{"compound": "Al2O3/Al0.25Ga0.75N(0001)", "system": "Ga atom (bonded to 3 N at 2.02 to 2.04 Å and 1 Al at 2.61 Å; 1.5 Å from the defect's centre; 0.7 Å into the Al0.25Ga0.75N from the interface at the Ga face (0001) of Al0.25Ga0.75N) at an O vacancy (charge 0; 0.8 Å into the amorphous Al2O3 from the interface at the Ga face (0001) of Al0.25Ga0.75N) in a stack", "method": "PBEsol ΔSCF on HSE06 geometries", "remark": "atoms' shifts narrowly missed their lab check; one small model of the interface; the glass has partly ordered", "E_B(Ga 2p, with defect) − E_B(Ga 2p, same atom without defect) [eV]": -0.49, "Ga 2p core-level shift in the initial-state approximation, with respect to the same atom in the absence of the defect [eV]": -0.04, "final-state contribution to the Ga 2p core-level shift relative to the same atom without the defect [eV]": -0.45}
{"compound": "•Si≡Si3 defect near the HfO2/Si(001) interface", "system": "0.6 Å into the Si from interface 1, the upper (001) face of Si against HfO2", "method": "DFT-HSE06", "remark": "one site in one model; a nearby site is lower; a lower state of another sort isn't counted; this method failed its lab check", "defect level (+1/0) above E_V of silicon [eV]": 0.05, "trap level depth E_c − E_t for the +1/0 transition, relative to E_c of silicon [eV]": 1.08, "thermodynamic charge-state transition energy (+1/0) measured from the valence band top of amorphous HfO2 [eV]": 2.23, "(+1/0) charge transition level below the CBM of amorphous HfO2 [eV]": 3.32}
{"compound": "amorphous In2O3", "system": "O atom (bonded to 4 In at 2.10 to 2.27 Å), defect-free, quenched sample 2", "method": "r2SCAN with semicore states", "remark": "such values missed their lab check; a learned potential made the glass", "¹⁷O NMR quadrupolar coupling parameter C_Q [MHz]": 1.54}
{"compound": "a-Al2O3 (7.2 OH/nm²)", "system": "reaction C5H9O2* + H* → tBuCOOH at a full inhibitor layer of pivalic acid (bound by tBuCOOH + OH* → C5H9O2* + H2O; 3.6 per nm²), 1.11 nm² cell", "method": "r2SCAN+rVV10", "remark": "one patch of a glass that a learned potential made; the slab has a lower form", "H–O separation at the saddle point for the bond that forms [Å]": 1.29, "d_TS(O–H) of the bond cleaved in the reaction [Å]": 1.15, "d_TS(O–Al) of the bond cleaved in the reaction [Å]": 2.38, "lower bound on the imaginary frequency of the transition state [cm^-1]": 526, "zero-point energy correction to the activation energy [eV]": -0.13}
{"compound": "a-InGaZnO4 (low density, 4.75 g/cc)", "system": "Ga atom (neighbours O at 1.81, 1.85, 1.89 and 1.91 Å; nearest metal In at 2.83 Å; 3.72 Å from the defect) at an O vacancy (charge +1; the missing O was bonded to 2 In and 1 Ga; nearest metals In at 1.8 Å, Ga at 2.0 Å, Zn at 3.0 Å, In at 3.1 Å and Ga at 3.4 Å)", "method": "DFT-r2SCAN", "remark": "a learned potential made the glass; this form is never the stable one in HSE06", "site-projected s spin magnetisation (PAW sphere) [electrons]": -0.001, "l = 1 projected spin population in the atom's PAW augmentation sphere [electrons]": -0.002, "net spin of d character in the atom's projector augmented-wave sphere [electrons]": 0.000}
{"compound": "HF attack on a MoO2(OH)-OMoO2OH cluster representing MoO3 with Mo–O bond rupture in aqueous medium", "system": "3 further explicit waters, etchant at 1 mol/L, a path on which the metal first binds the new group", "method": "PBE0-D3(BJ)/SMD//B3LYP-D4", "remark": "this method missed its lab check; includes the metal's uptake of water; the metal may hold too few waters; forms with a further bridge, which can be much lower, were left out", "free energy of the pre-reaction complex with respect to the isolated reactants at 25 °C [kJ/mol]": 2.6, "relative Gibbs energy of TS1 (Mo-F bond forming and H transfer, 25 °C, separated reactants taken as zero) [kJ/mol]": 18.7, "Gibbs free energy change from the separated reactants to the bond-intact intermediate bearing a new non-water ligand on the metal center at 25 °C [kJ/mol]": -15.1, "free energy of the second transition state (Mo–O bond breaking) relative to the isolated reactants at 25 °C [kJ/mol]": 27.0, "product-complex free energy at 25 °C, referenced to the free reactants [kJ/mol]": 3.3}
{"compound": "α-quartz SiO2(0001) with 9.7 geminal silanols per nm²", "system": "Cl atom (bonded to Zr; one of 4 alike) of intact adsorbed ZrCl4, coverage 0.70 per nm²", "method": "r2SCAN ΔSCF on r2SCAN+rVV10 geometries", "remark": "not checked against measurements", "Cl 2p3/2 binding energy shift relative to Cl bonded to Zr in gas-phase ZrCl4 [eV]": -1.82, "initial-state contribution to the Cl 2p3/2 core-level shift relative to Cl bonded to Zr in gas-phase ZrCl4 [eV]": -1.10, "screening term in ΔE_B(Cl 2p3/2) relative to Zr-bound Cl in ZrCl4(g) [eV]": -0.72}
{"compound": "NH2/NH-terminated β-Si3N4(0001) (6.0 NH2 nm⁻², 6.0 NH nm⁻²)", "system": "reaction N-SiH3* + NH3 + NH3 → N-SiH2(NH2)* + H2 + NH3 (co-reactant's ligand exchange; following N-H* + SiH3(NiPr2) → N-SiH3* + HNiPr2; the grafted Si is bonded to one NH of the surface), 1.50 nm² cell", "method": "r2SCAN+rVV10", "ΔZPE‡ (transition state minus adsorbed state) [eV]": -0.01, "ΔZPE of the transition state relative to the separated reactants [eV]": 0.13, "zero-point correction to the co-adsorption energy of both molecules before reaction [eV]": 0.13, "change in zero-point energy from the separated reactants to the separated products [eV]": -0.15}
{"compound": "two-atom system of uncharged Cl and Re in free space", "system": "lowest electronic state found, relative to the separate atoms", "method": "scalar-relativistic CCSD(T)", "remark": "not checked against measurements; lacks spin-orbit coupling, which matters here; less sure, as one determinant describes the pair poorly", "interatomic potential energy U(r) at r = 2 Å [eV]": -2.382}
{"compound": "copper", "space_group": "Fm-3m, cubic", "system": "self-supporting film (orientation (111), thickness 0.62 nm), 3 atomic layers, 300 K, current along [10-1]", "method": "DFT-r2SCAN", "remark": "not checked against measurements", "conductance per unit width in the ballistic limit (Fermi energy shifted by -0.2 eV) [G₀/nm]": 9.75, "conductance per unit width in the ballistic limit (Fermi energy shifted by -0.1 eV) [G₀/nm]": 10.1, "conductance per unit width in the ballistic limit (Fermi energy shifted by +0.1 eV) [G₀/nm]": 10.5, "conductance per unit width in the ballistic limit (Fermi energy shifted by +0.2 eV) [G₀/nm]": 10.5}
{"compound": "F interstitial solute at the Sigma 3 (112) symmetric tilt grain boundary with [1-10] tilt axis in CsCl-type IrAl", "system": "one solute atom per 0.88 nm²", "method": "DFT-PBEsol", "remark": "not checked against measurements", "interstitial segregation energy from bulk IrAl at the lowest-energy segregation site (negative if exothermic) [eV]": -2.24}
{"compound": "amorphous In-Ga-Zn-O (In:Ga:Zn = 2:1:2)", "system": "In atom (bonded to 6 O; 3.11 Å from the defect) at interstitial H (charge +1; as a hydroxyl; nearest metals Zn at 2.4 Å, Zn at 2.5 Å, In at 2.8 Å, Ga at 3.0 Å and In at 3.1 Å)", "method": "DFT-r2SCAN", "remark": "such values missed their lab check, which had only other elements; a learned potential made the glass", "¹¹⁵In quadrupole coupling C_Q (eQV_zz/h) [MHz]": 96, "EFG asymmetry parameter η": 0.58}
{"compound": "amorphous Si2N2O", "system": "reaction Si-O + H2 → Si-H + H-O of one molecule with one Si-O bond, at one 1.6 Å bond picked as typical, with the attacked Si bonded to 3 O and 1 N, and the leaving O to 2 Si at an angle of 145° to the bond", "method": "r2SCAN+rVV10", "remark": "a learned potential made the glass", "zero-point energy correction to the pre-reaction complex energy (relative to the free gas and the empty glass) [eV]": 0.09}
{"compound": "calcium-doped Hf0.5Zr0.5O2, monoclinic P21/c polymorph, 6.25% cation-site substitution, 3.12% of O sites vacant as compensation", "system": "clamped to the polar phase's (001) plane at -2% biaxial strain, in its own lowest orientation, one quasi-random Hf15Zr15Ca2O62 cell", "method": "r2SCAN+rVV10", "mass density [g/cm3]": 7.841, "ω_eff of the polar phonons [cm^-1]": 360}
{"compound": "gas-phase dissociative ionization e⁻ + SiCpCl2 → SiCl2⁺ + Cp + 2 e⁻", "method": "ωB97M-V//ωB97X-D3(BJ)", "remark": "not checked against measurements", "thermochemical threshold at 0 K [eV]": 10.73}
{"compound": "product complex of the gas-phase reaction Si(CH3)2(N(CH3)2)2 + Si(OCH3)(OSiH3)3 → Si(CH3)2(OCH3)(N(CH3)2) + Si(OSiH3)3(N(CH3)2)", "system": "singlet; second reactant: a molecular model of a methoxy group; surface modeled: silica", "method": "ωB97X-D3(BJ)", "r(Si–N) for the bond made in the reaction [Å]": 1.69, "MBO(Si–N) for the bond formed during the reaction": 1.18}